formula & space group & case & theory & remark & energy relative to the P-6m2 order with 12% unlike pairs [meV/atom] \\
\hline
tungsten molybdenum nitride WMoN2 & P-6m2 & P-6m2 ordering, 6% unlike pairs & SCAN & doubtful: it includes the strain energy of another functional's geometry & 2.151 \\